Compound; System; Method; Remark; Result
a-InGaZnO4 (cooling rate 3 K/ps); "O atom (bonded to 2 In and 1 Zn; to 2 In and 2 Zn without the defect; 1.69 Å from the defect) at an O vacancy (charge +2; the missing O was bonded to 2 In and 2 Zn; nearest metals Zn at 2.1 Å, In at 2.2 Å, In at 2.3 Å, Zn at 2.5 Å and Ga at 2.7 Å)"; DFT (r2SCAN); "not checked against measurements; a learned potential made the glass; includes a lasting rearrangement of the glass; without the cell's charged background, about 0.2 eV higher per unit of positive charge; with the core hole its sign may differ"; "initial-state oxygen 1s core-electron binding energy minus its mean value in the film without defects -0.48 eV; initial-state O 1s core-level binding energy shift relative to the same atom in the defect-free structure -0.40 eV"
a-InGaO (In:Ga = 1:5); "O atom (bonded to 1 In and 2 Ga; 4.00 Å from the defect) at an O vacancy (charge 0; the missing O was bonded to 3 Ga; nearest metals Ga at 1.4 Å, Ga at 1.7 Å, Ga at 2.1 Å, Ga at 3.1 Å and Ga at 3.6 Å)"; DFT (r2SCAN); "not checked against measurements; a learned potential made the glass; with the core hole its sign may differ"; "initial-state oxygen 1s core-electron binding energy minus its mean value in the film without defects -0.33 eV; initial-state O 1s core-level binding energy shift relative to the same atom in the defect-free structure 0.10 eV"
a-InGaO (In:Ga = 1:2); "O atom (neighbours Ga at 1.88 Å (which has 5 O), In at 2.06 Å (6 O), In at 2.17 Å (6 O); 3.12 Å from the defect) at an O vacancy (charge 0; the missing O was bonded to 3 Ga; nearest metals Ga at 1.5 Å, Ga at 1.5 Å, Ga at 2.4 Å, Ga at 3.0 Å and Ga at 3.0 Å)"; DFT (r2SCAN); "not checked against measurements; a learned potential made the glass; with the core hole its sign may differ"; "initial-state oxygen 1s core-electron binding energy minus its mean value in the film without defects -0.59 eV; initial-state O 1s core-level binding energy shift relative to the same atom in the defect-free structure -0.67 eV"
amorphous In-Ga-Zn-O (In:Ga:Zn = 1:3:6); "O atom (bonded to 1 In and 2 Ga; 2.39 Å from the defect) at an O vacancy holding one H (charge -1; as H on metal; the missing O was bonded to 1 In, 1 Ga and 2 Zn; nearest metals Zn at 1.6 Å, Zn at 1.8 Å, Ga at 2.2 Å, In at 2.3 Å and Zn at 2.6 Å)"; DFT (r2SCAN); "not checked against measurements; a learned potential made the glass; it may ionize in a larger cell; metals trap two of the electrons, and in HSE06 such forms are almost never as stable as charge +1; without the cell's charged background, about 0.2 eV higher per unit of positive charge; with the core hole its sign may differ"; "initial-state oxygen 1s core-electron binding energy minus its mean value in the film without defects -0.19 eV; initial-state O 1s core-level binding energy shift relative to the same atom in the defect-free structure -0.42 eV"
amorphous In-Ga-Zn-O (In:Ga:Zn = 2:3:1); "O atom (bonded to 1 In and 2 Ga; 2.84 Å from the defect) at interstitial H (charge -1; as a hydroxyl; nearest metals Ga at 2.3 Å, Ga at 2.4 Å, In at 2.7 Å, In at 2.8 Å and In at 3.0 Å)"; DFT (r2SCAN); "not checked against measurements; a learned potential made the glass; metals trap two of the electrons, and in HSE06 such forms are almost never as stable as charge +1; includes a lasting rearrangement of the glass; without the cell's charged background, about 0.2 eV higher per unit of positive charge; with the core hole its sign may differ"; "initial-state oxygen 1s core-electron binding energy minus its mean value in the film without defects 0.61 eV; initial-state O 1s core-level binding energy shift relative to the same atom in the defect-free structure 0.26 eV"
a-GaZnO (Ga:Zn = 2:1); O atom (neighbours Ga at 1.86 Å (which has 5 O), Ga at 1.87 Å (4 O), Ga at 1.94 Å (4 O)), undefected host, quenched structure no. 3; DFT (r2SCAN); "not checked against measurements; a learned potential made the glass"; initial-state oxygen 1s core-electron binding energy minus its mean value in the film without defects 0.41 eV
a-InZnO (In:Zn = 2:1); "O atom (bonded to 4 In; 3.81 Å from the defect) at interstitial H (charge +1; as a hydroxyl; nearest metals Zn at 2.4 Å, Zn at 2.6 Å, In at 2.7 Å, In at 2.9 Å and In at 2.9 Å)"; DFT (r2SCAN); "not checked against measurements; a learned potential made the glass; without the cell's charged background, about 0.2 eV higher per unit of positive charge; with the core hole its sign may differ"; "initial-state oxygen 1s core-electron binding energy minus its mean value in the film without defects 0.20 eV; initial-state O 1s core-level binding energy shift relative to the same atom in the defect-free structure 0.05 eV"
amorphous In-Ga-Zn oxide (In:Ga:Zn = 3:2:1); "O atom (bonded to 3 In and 1 Ga; 3.61 Å from the defect) at interstitial H (charge +1; as a hydroxyl; nearest metals Ga at 2.4 Å, In at 2.6 Å, Ga at 2.7 Å, Ga at 3.1 Å and Ga at 3.2 Å)"; DFT (r2SCAN); "not checked against measurements; a learned potential made the glass; includes a lasting rearrangement of the glass; without the cell's charged background, about 0.2 eV higher per unit of positive charge; with the core hole its sign may differ"; "initial-state oxygen 1s core-electron binding energy minus its mean value in the film without defects 0.07 eV; initial-state O 1s core-level binding energy shift relative to the same atom in the defect-free structure 0.03 eV"